Simulation summary

When wurtzite-type GaN with lanthanum substituted on 16.7% of the cation sites ((0001)-oriented film at -2% biaxial strain, single Ga<sub>40</sub>La<sub>8</sub>N<sub>48</sub> special quasirandom structure, monodomain) is calculated with r²SCAN+rVV10 (remark: not checked against measurements), the stiffness matrix element C11 is 280 GPa, the stiffness matrix element C12 is 151 GPa, the stiffness matrix element C13 is 114 GPa, the stiffness matrix element C33 is 311 GPa and the stiffness matrix element C44 is 60 GPa. When polar orthorhombic (Pca21) ZrO2 with In on 6.25% of the cation sites and Nb on 6.25% of the cation sites (stress-free, one quasi-random Zr28In2Nb2O64 cell, single domain, axis 1 the long one and 3 along the polarization as counted from fluorite) is calculated with r²SCAN+rVV10 (remark: not checked against measurements), the stiffness matrix element C11 is 350 GPa, the stiffness matrix element C22 is 378 GPa, the stiffness matrix element C33 is 366 GPa, the stiffness matrix element C23 is 125 GPa, the stiffness matrix element C13 is 101 GPa and the stiffness matrix element C12 is 137 GPa. When polar orthorhombic (Pca21) HfO2 with Ca on 3.12% of the cation sites and compensating vacancies on 1.56% of the O sites (stress-free, one quasi-random Hf31CaO63 cell, single domain, axis 1 the long one and 3 along the polarization as counted from fluorite) is calculated with hybrid DFT (HSE06) (remark: not checked against measurements), the stiffness matrix element C11 is 366 GPa, the stiffness matrix element C22 is 405 GPa, the stiffness matrix element C33 is 404 GPa, the stiffness matrix element C23 is 130 GPa, the stiffness matrix element C13 is 107 GPa and the stiffness matrix element C12 is 141 GPa. When wz-ZnO:Na,Y with 8.33% Na and 8.33% Y as percentages of all cation sites (cell and ions relaxed to zero stress, one Zn<sub>40</sub>Na<sub>4</sub>Y<sub>4</sub>O<sub>48</sub> SQS cell, single ferroelectric domain) is calculated with DFT (r2SCAN) (remark: not checked against measurements), the stiffness matrix element C11 is 176 GPa, the stiffness matrix element C12 is 111 GPa, the stiffness matrix element C13 is 99 GPa, the stiffness matrix element C33 is 157 GPa and the stiffness matrix element C44 is 34 GPa. When polar orthorhombic (Pca21) HfO<sub>2</sub> with Ce on 9.38% of the cation sites (zero stress, single Hf<sub>29</sub>Ce<sub>3</sub>O<sub>64</sub> SQS, single domain, axis 1 ∥ long axis, axis 3 ∥ P (fluorite reference)) is calculated with DFT-PBEsol (remark: not checked against measurements), the stiffness matrix element C11 is 368 GPa, the stiffness matrix element C22 is 386 GPa, the stiffness matrix element C33 is 379 GPa, the stiffness matrix element C23 is 136 GPa, the stiffness matrix element C13 is 121 GPa and the stiffness matrix element C12 is 150 GPa. When Pca2₁ Hf<sub>0.5</sub>Zr<sub>0.5</sub>O<sub>2</sub> with 3.12% Mg on cation sites, compensated by vacancies on 1.56% of O sites ((001) thin film under +1% epitaxial strain, equal biaxial, one Zr<sub>16</sub>Hf<sub>15</sub>MgO<sub>63</sub> SQS supercell, single-domain, Cartesian 1 along the longest lattice vector of the polar cell, 3 along +P with fluorite as the zero of polarization) is calculated with DFT-PBEsol (remark: not checked against measurements), the stiffness matrix element C11 is 313 GPa, the stiffness matrix element C22 is 363 GPa, the stiffness matrix element C33 is 357 GPa, the stiffness matrix element C23 is 116 GPa, the stiffness matrix element C13 is 95 GPa and the stiffness matrix element C12 is 112 GPa. We ran DFT (LDA) on wz-GaN:Li,Hf with 12.5% Li and 25% Hf as percentages of all cation sites (cell and ions relaxed to zero stress, one Ga<sub>30</sub>Hf<sub>12</sub>Li<sub>6</sub>N<sub>48</sub> SQS cell, single ferroelectric domain) (remark: not checked against measurements) and found that its stiffness matrix element C11 is 258 GPa, its stiffness matrix element C12 is 126 GPa, its stiffness matrix element C13 is 111 GPa, its stiffness matrix element C33 is 169 GPa and its stiffness matrix element C44 is 75 GPa. When wz-Al<sub>0.75</sub>Sc<sub>0.25</sub>N:Mg,Si with 4.17% Mg and 4.17% Si as percentages of all cation sites (cell and ions relaxed to zero stress, one Al<sub>32</sub>Sc<sub>12</sub>Si<sub>2</sub>Mg<sub>2</sub>N<sub>48</sub> SQS cell, single ferroelectric domain) is calculated with hybrid DFT (HSE06) (remark: not checked against measurements), the stiffness matrix element C11 is 328 GPa, the stiffness matrix element C12 is 146 GPa, the stiffness matrix element C13 is 128 GPa, the stiffness matrix element C33 is 242 GPa and the stiffness matrix element C44 is 106 GPa. We ran DFT-PBEsol on polar orthorhombic (Pca21) ZrO2 with Ca on 3.12% of the cation sites and Ta on 6.25% of the cation sites (stress-free, one quasi-random Zr29Ta2CaO64 cell, single domain, axis 1 the long one and 3 along the polarization as counted from fluorite) (remark: not checked against measurements) and found that its stiffness matrix element C11 is 356 GPa, its stiffness matrix element C22 is 367 GPa, its stiffness matrix element C33 is 355 GPa, its stiffness matrix element C23 is 123 GPa, its stiffness matrix element C13 is 109 GPa and its stiffness matrix element C12 is 142 GPa. When Hf<sub>0.5</sub>Zr<sub>0.5</sub>O<sub>2</sub> (polar orthorhombic, Pca2_1) co-doped with La on 6.25% and Ce on 3.12% of cation sites, with charge-compensating vacancies on 1.56% of the O sublattice (zero stress, single Zr<sub>15</sub>Hf<sub>14</sub>La<sub>2</sub>CeO<sub>63</sub> SQS, single domain, axis 1 ∥ long axis, axis 3 ∥ P (fluorite reference)) is calculated with DFT (LDA) (remark: not checked against measurements), the stiffness matrix element C11 is 371 GPa, the stiffness matrix element C22 is 371 GPa, the stiffness matrix element C33 is 375 GPa, the stiffness matrix element C23 is 135 GPa, the stiffness matrix element C13 is 134 GPa and the stiffness matrix element C12 is 154 GPa. When wurtzite AlN with Lu on 8.33% of the cation sites ((0001) film at +2% biaxial strain, one quasi-random Al44Lu4N48 cell, single domain) is calculated with r²SCAN+rVV10 (remark: not checked against measurements), the stiffness matrix element C11 is 337 GPa, the stiffness matrix element C12 is 118 GPa, the stiffness matrix element C13 is 113 GPa, the stiffness matrix element C33 is 280 GPa and the stiffness matrix element C44 is 121 GPa. We ran hybrid DFT (HSE06) on polar orthorhombic (Pca21) ZrO<sub>2</sub> with Te on 12.5% of the cation sites (zero stress, single Zr<sub>28</sub>Te<sub>4</sub>O<sub>64</sub> SQS, single domain, axis 1 ∥ long axis, axis 3 ∥ P (fluorite reference)) (remark: not checked against measurements) and found that its stiffness matrix element C11 is 316 GPa, its stiffness matrix element C22 is 332 GPa, its stiffness matrix element C33 is 345 GPa, its stiffness matrix element C23 is 111 GPa, its stiffness matrix element C13 is 95 GPa and its stiffness matrix element C12 is 128 GPa. When polar orthorhombic (Pca21) HfO2 with Sc on 6.25% of the cation sites and compensating vacancies on 1.56% of the O sites ((001) film at +1% biaxial strain, one quasi-random Hf30Sc2O63 cell, single domain, axis 1 the long one and 3 along the polarization as counted from fluorite) is calculated with DFT (r2SCAN) (remark: not checked against measurements), the stiffness matrix element C11 is 317 GPa, the stiffness matrix element C22 is 389 GPa, the stiffness matrix element C33 is 387 GPa, the stiffness matrix element C23 is 121 GPa, the stiffness matrix element C13 is 90 GPa and the stiffness matrix element C12 is 111 GPa. We ran r²SCAN+rVV10 on wz-AlN:Zn,Ti with 16.7% Zn and 16.7% Ti as percentages of all cation sites ((0001)-oriented film at -3% biaxial strain, single Al<sub>32</sub>Zn<sub>8</sub>Ti<sub>8</sub>N<sub>48</sub> special quasirandom structure, monodomain) (remark: not checked against measurements) and found that its stiffness matrix element C11 is 380 GPa, its stiffness matrix element C12 is 177 GPa, its stiffness matrix element C13 is 131 GPa, its stiffness matrix element C33 is 383 GPa and its stiffness matrix element C44 is 82 GPa. We ran DFT (LDA) on polar orthorhombic (Pca21) Hf0.75Zr0.25O2 with Al on 12.5% of the cation sites and compensating vacancies on 3.12% of the O sites (stress-free, one quasi-random Hf21Zr7Al4O62 cell, single domain, axis 1 the long one and 3 along the polarization as counted from fluorite) (remark: not checked against measurements) and found that its stiffness matrix element C11 is 295 GPa, its stiffness matrix element C22 is 366 GPa, its stiffness matrix element C33 is 356 GPa, its stiffness matrix element C23 is 122 GPa, its stiffness matrix element C13 is 88 GPa and its stiffness matrix element C12 is 119 GPa. When Pca2₁ ZrO<sub>2</sub> with 6.25% Sr on cation sites, compensated by vacancies on 3.12% of O sites (zero stress, single Zr<sub>30</sub>Sr<sub>2</sub>O<sub>62</sub> SQS, single domain, axis 1 ∥ long axis, axis 3 ∥ P (fluorite reference)) is calculated with r²SCAN+rVV10 (remark: not checked against measurements), the stiffness matrix element C11 is 339 GPa, the stiffness matrix element C22 is 334 GPa, the stiffness matrix element C33 is 340 GPa, the stiffness matrix element C23 is 111 GPa, the stiffness matrix element C13 is 107 GPa and the stiffness matrix element C12 is 133 GPa. When wz-GaN:Zn,Nb with 16.7% Zn and 8.33% Nb as percentages of all cation sites (cell and ions relaxed to zero stress, one Ga<sub>36</sub>Zn<sub>8</sub>Nb<sub>4</sub>N<sub>48</sub> SQS cell, single ferroelectric domain) is calculated with DFT (r2SCAN) (remark: not checked against measurements), the stiffness matrix element C11 is 315 GPa, the stiffness matrix element C12 is 130 GPa, the stiffness matrix element C13 is 101 GPa, the stiffness matrix element C33 is 336 GPa and the stiffness matrix element C44 is 82 GPa. When polar orthorhombic (Pca21) HfO<sub>2</sub> with Ti on 6.25% of the cation sites ((001) thin film under -1% epitaxial strain, equal biaxial, one Hf<sub>30</sub>Ti<sub>2</sub>O<sub>64</sub> SQS supercell, single-domain, Cartesian 1 along the longest lattice vector of the polar cell, 3 along +P with fluorite as the zero of polarization) is calculated with DFT-PBEsol (remark: not checked against measurements), the stiffness matrix element C11 is 417 GPa, the stiffness matrix element C22 is 401 GPa, the stiffness matrix element C33 is 402 GPa, the stiffness matrix element C23 is 138 GPa, the stiffness matrix element C13 is 125 GPa and the stiffness matrix element C12 is 170 GPa. When Pca2₁ HfO<sub>2</sub> with 6.25% Gd on cation sites, compensated by vacancies on 1.56% of O sites ((111) thin film under +3% epitaxial strain, equal biaxial, one Hf<sub>30</sub>Gd<sub>2</sub>O<sub>63</sub> SQS supercell, single-domain, Cartesian 1 along the longest lattice vector of the polar cell, 3 along +P with fluorite as the zero of polarization) is calculated with DFT (LDA) (remark: not checked against measurements), the stiffness matrix element C11 is 277 GPa, the stiffness matrix element C22 is 362 GPa, the stiffness matrix element C33 is 362 GPa, the stiffness matrix element C23 is 104 GPa, the stiffness matrix element C13 is 73 GPa and the stiffness matrix element C12 is 93 GPa. We ran DFT (r2SCAN) on wurtzite-type GaN with gadolinium substituted on 8.33% of the cation sites ((0001)-oriented film at +1% biaxial strain, single Ga<sub>44</sub>Gd<sub>4</sub>N<sub>48</sub> special quasirandom structure, monodomain) (remark: not checked against measurements) and found that its stiffness matrix element C11 is 302 GPa, its stiffness matrix element C12 is 118 GPa, its stiffness matrix element C13 is 100 GPa, its stiffness matrix element C33 is 317 GPa and its stiffness matrix element C44 is 88 GPa. We ran hybrid DFT (HSE06) on wurtzite-type ZnO with calcium substituted on 25% of the cation sites (cell and ions relaxed to zero stress, one Zn<sub>36</sub>Ca<sub>12</sub>O<sub>48</sub> SQS cell, single ferroelectric domain) (remark: not checked against measurements) and found that its stiffness matrix element C11 is 175 GPa, its stiffness matrix element C12 is 107 GPa, its stiffness matrix element C13 is 96 GPa, its stiffness matrix element C33 is 140 GPa and its stiffness matrix element C44 is 39 GPa. We ran DFT (LDA) on wz-AlN:Mg,Ta with 8.33% Mg and 4.17% Ta as percentages of all cation sites (cell and ions relaxed to zero stress, one Al<sub>42</sub>Mg<sub>4</sub>Ta<sub>2</sub>N<sub>48</sub> SQS cell, single ferroelectric domain) (remark: not checked against measurements) and found that its stiffness matrix element C11 is 361 GPa, its stiffness matrix element C12 is 141 GPa, its stiffness matrix element C13 is 118 GPa, its stiffness matrix element C33 is 312 GPa and its stiffness matrix element C44 is 107 GPa. We ran hybrid DFT (HSE06) on Al/W co-substituted Pca2₁ ZrO<sub>2</sub> (Al on 6.25% of cation sites, W on 3.12% of cation sites) (zero stress, single Zr<sub>29</sub>Al<sub>2</sub>WO<sub>64</sub> SQS, single domain, axis 1 ∥ long axis, axis 3 ∥ P (fluorite reference)) (remark: not checked against measurements) and found that its stiffness matrix element C11 is 247 GPa, its stiffness matrix element C22 is 377 GPa, its stiffness matrix element C33 is 379 GPa, its stiffness matrix element C23 is 127 GPa, its stiffness matrix element C13 is 66 GPa and its stiffness matrix element C12 is 100 GPa. We ran r²SCAN+rVV10 on wurtzite-type GaN with yttrium substituted on 50% of the cation sites (cell and ions relaxed to zero stress, one Ga<sub>24</sub>Y<sub>24</sub>N<sub>48</sub> SQS cell, single ferroelectric domain) (remark: not checked against measurements) and found that its stiffness matrix element C11 is 182 GPa, its stiffness matrix element C12 is 122 GPa, its stiffness matrix element C13 is 114 GPa, its stiffness matrix element C33 is 164 GPa and its stiffness matrix element C44 is 65 GPa. We ran DFT (r2SCAN) on polar orthorhombic (Pca21) Hf<sub>0.5</sub>Zr<sub>0.5</sub>O<sub>2</sub> with Ce on 6.25% of the cation sites ((001) thin film under -2% epitaxial strain, equal biaxial, one Hf<sub>15</sub>Zr<sub>15</sub>Ce<sub>2</sub>O<sub>64</sub> SQS supercell, single-domain, Cartesian 1 along the longest lattice vector of the polar cell, 3 along +P with fluorite as the zero of polarization) (remark: not checked against measurements) and found that its stiffness matrix element C11 is 434 GPa, its stiffness matrix element C22 is 404 GPa, its stiffness matrix element C33 is 419 GPa, its stiffness matrix element C23 is 153 GPa, its stiffness matrix element C13 is 138 GPa and its stiffness matrix element C12 is 192 GPa. When polar orthorhombic (Pca21) ZrO<sub>2</sub> with Ce on 12.5% of the cation sites ((111) thin film under -2% epitaxial strain, equal biaxial, one Zr<sub>28</sub>Ce<sub>4</sub>O<sub>64</sub> SQS supercell, single-domain, Cartesian 1 along the longest lattice vector of the polar cell, 3 along +P with fluorite as the zero of polarization) is calculated with DFT-PBEsol (remark: not checked against measurements), the stiffness matrix element C11 is 373 GPa, the stiffness matrix element C22 is 382 GPa, the stiffness matrix element C33 is 371 GPa, the stiffness matrix element C23 is 142 GPa, the stiffness matrix element C13 is 141 GPa and the stiffness matrix element C12 is 164 GPa. When wz-AlN:Ca,Si with 25% Ca and 25% Si as percentages of all cation sites (cell and ions relaxed to zero stress, one Al<sub>24</sub>Ca<sub>12</sub>Si<sub>12</sub>N<sub>48</sub> SQS cell, single ferroelectric domain) is calculated with hybrid DFT (HSE06) (remark: not checked against measurements), the stiffness matrix element C11 is 275 GPa, the stiffness matrix element C12 is 125 GPa, the stiffness matrix element C13 is 106 GPa, the stiffness matrix element C33 is 259 GPa and the stiffness matrix element C44 is 87 GPa. We ran DFT-PBEsol on In/Nb co-substituted Pca2₁ ZrO<sub>2</sub> (In on 3.12% of cation sites, Nb on 3.12% of cation sites) (zero stress, single Zr<sub>30</sub>InNbO<sub>64</sub> SQS, single domain, axis 1 ∥ long axis, axis 3 ∥ P (fluorite reference)) (remark: not checked against measurements) and found that its stiffness matrix element C11 is 352 GPa, its stiffness matrix element C22 is 370 GPa, its stiffness matrix element C33 is 359 GPa, its stiffness matrix element C23 is 124 GPa, its stiffness matrix element C13 is 107 GPa and its stiffness matrix element C12 is 140 GPa. When wurtzite-type AlN with scandium substituted on 8.33% of the cation sites (cell and ions relaxed to zero stress, one Al<sub>44</sub>Sc<sub>4</sub>N<sub>48</sub> SQS cell, single ferroelectric domain) is calculated with r²SCAN+rVV10, the stiffness matrix element C11 is 378 GPa, the stiffness matrix element C12 is 144 GPa, the stiffness matrix element C13 is 118 GPa, the stiffness matrix element C33 is 330 GPa and the stiffness matrix element C44 is 116 GPa. We ran DFT (r2SCAN) on wz-AlN:Zn,Ti with 8.33% Zn and 8.33% Ti as percentages of all cation sites ((0001)-oriented film at -1% biaxial strain, single Al<sub>40</sub>Zn<sub>4</sub>Ti<sub>4</sub>N<sub>48</sub> special quasirandom structure, monodomain) (remark: not checked against measurements) and found that its stiffness matrix element C11 is 388 GPa, its stiffness matrix element C12 is 155 GPa, its stiffness matrix element C13 is 116 GPa, its stiffness matrix element C33 is 359 GPa and its stiffness matrix element C44 is 106 GPa. We ran hybrid DFT (HSE06) on vacancy-compensated Mg-doped wurtzite Al<sub>0.75</sub>Sc<sub>0.25</sub>N (Mg on 18.8% of cation sites, vacancies on 6.25% of N sites) (cell and ions relaxed to zero stress, one Al<sub>27</sub>Sc<sub>12</sub>Mg<sub>9</sub>N<sub>45</sub> SQS cell, single ferroelectric domain) (remark: not checked against measurements) and found that its stiffness matrix element C11 is 254 GPa, its stiffness matrix element C12 is 128 GPa, its stiffness matrix element C13 is 109 GPa, its stiffness matrix element C33 is 96 GPa and its stiffness matrix element C44 is 95 GPa. We ran DFT-PBEsol on Pca2_1 Hf<sub>0.5</sub>Zr<sub>0.5</sub>O<sub>2</sub>:Ge with 6.25% Ge on the cation sublattice and 3.12% uncompensated O vacancies on the O sublattice (zero stress, single Hf<sub>15</sub>Zr<sub>15</sub>Ge<sub>2</sub>O<sub>62</sub> SQS, single domain, axis 1 ∥ long axis, axis 3 ∥ P (fluorite reference)) (remark: not checked against measurements) and found that its stiffness matrix element C11 is 329 GPa, its stiffness matrix element C22 is 332 GPa, its stiffness matrix element C33 is 323 GPa, its stiffness matrix element C23 is 105 GPa, its stiffness matrix element C13 is 93 GPa and its stiffness matrix element C12 is 123 GPa.